Calculated properties

At the r2SCAN+rVV10 level, an IrAl(110)/FE-HfO2(001) (Pca2_1)/IrAl(110) junction at zero bias (short circuit) (8 cation planes thick, CsCl-type IrAl strained to fit the film, abrupt single-domain model, polarization counted from cubic fluorite, polarized from bottom to top, with one O moved from the film's outermost layer into the electrode at the top interface, one per 79 Å², neutral cell) (remark: not checked against measurements) shows a distance from the removed atom's site to the nearest oxygen after ionic relaxation of 2.21 Å, a distance from the removed atom's site to the nearest iridium after ionic relaxation of 1.95 Å, a distance from the removed atom's site to the nearest hafnium after ionic relaxation of 1.87 Å, a distance from the removed atom's site to the nearest aluminum after ionic relaxation of 2.92 Å, a shortest O–Ir separation of the relocated O after relaxation of 2.07 Å and a shortest O–Al separation of the relocated O after relaxation of 1.81 Å.